1. C15b CaMgNi4: HSE06 lowest optical phonon at the zone centre (negative if imaginary) 147.1 cm⁻¹
2. full-Heusler MnCo2Al: r2SCAN lowest optical phonon at the zone centre (negative if imaginary) 246.5 cm⁻¹
3. TaCrC [P3m1, trigonal]: HSE06 (remark: doubtful: the cells may be in different spin or electronic states, so their differences needn't come from the stated change) lowest optical phonon at the zone centre (negative if imaginary) 191.7 cm⁻¹
4. WPt3In2 [P4/mmm, tetragonal]: HSE06 lowest optical phonon at the zone centre (negative if imaginary) 38.43 cm⁻¹
5. TlNaCdSnS4 [I-4, tetragonal]: revPBE0+SOC lowest optical phonon at the zone centre (negative if imaginary) 33.76 cm⁻¹
6. L12 Pt3Cd, -0.8% equibiaxial strain in (001): PBEsol lowest optical phonon at the zone centre (negative if imaginary) 114.8 cm⁻¹
7. Ca2RhCuGa [Imm2, orthorhombic], under 0.5 GPa pressure: PET-OMat-S (machine-learned potential) lowest optical phonon at the zone centre (negative if imaginary) 102.9 cm⁻¹
8. Al6Si5 [R-3c, rhombohedral], using the Al6Ge5 cell parameters: r2SCAN lowest optical phonon at the zone centre (negative if imaginary) 77.44 cm⁻¹
9. SrIn2P2 [R-3m]: HSE06 lowest optical phonon at the zone centre (negative if imaginary) 63.25 cm⁻¹
10. CS2 [Cmce], at 6 GPa: rVV10 lowest optical phonon at the zone centre (negative if imaginary) 81.18 cm⁻¹
11. LiAg2BiCl6 [R3, rhombohedral]: r2SCAN lowest optical phonon at the zone centre (negative if imaginary) 35.15 cm⁻¹, mean electronic relative permittivity 3.869, long-wavelength refractive index (mean over directions) 1.967, birefringence (extraordinary less ordinary index) -0.049
12. Al4N2PSb [Cm, monoclinic]: SevenNet-l3i5 (machine-learned potential) lowest optical phonon at the zone centre (negative if imaginary) 85.70 cm⁻¹
13. Mo3Co2Ni [P-6m2]: HSE06 (remark: doubtful) lowest optical phonon at the zone centre (negative if imaginary) 17.01 cm⁻¹
14. AuSn [Pnma, orthorhombic]: HSE06 lowest optical phonon at the zone centre (negative if imaginary) 43.21 cm⁻¹
15. NiAlGe [F-43m, cubic], +2.4% axial strain along [110] at fixed cross-section: rev-vdW-DF2 lowest optical phonon at the zone centre (negative if imaginary) 178.9 cm⁻¹
16. InGa6P5As2 [R3m]: HSE06 lowest optical phonon at the zone centre (negative if imaginary) 37.55 cm⁻¹
17. In4Al2As3Sb3 [P3m1, trigonal], using the In4Al2P3Sb3 cell parameters: r2SCAN lowest optical phonon at the zone centre (negative if imaginary) 24.92 cm⁻¹
18. spinel MgTi2O4: HSE06 lowest optical phonon at the zone centre (negative if imaginary) -69.68 cm⁻¹
19. chromium dinitride (CrN2) [P-6m2, hexagonal]: r2SCAN lowest optical phonon at the zone centre (negative if imaginary) 633.7 cm⁻¹
20. LaHfNi2 [Amm2]: MACE-MPA-0 (machine-learned potential) lowest optical phonon at the zone centre (negative if imaginary) 76.58 cm⁻¹
21. Cd3ZnS3Te [Pm]: HSE06 lowest optical phonon at the zone centre (negative if imaginary) 44.44 cm⁻¹
22. Y2AsTe [R3m, rhombohedral]: SevenNet-0 (machine-learned potential) lowest optical phonon at the zone centre (negative if imaginary) 92.28 cm⁻¹
23. scandium orthoaluminate (ScAlO3) [P21/m, monoclinic]: MACE-MPA-0 (machine-learned potential) lowest optical phonon at the zone centre (negative if imaginary) 119.2 cm⁻¹
24. Ti2NAs [R3m]: MACE-MPA-0 (machine-learned potential) lowest optical phonon at the zone centre (negative if imaginary) 175.7 cm⁻¹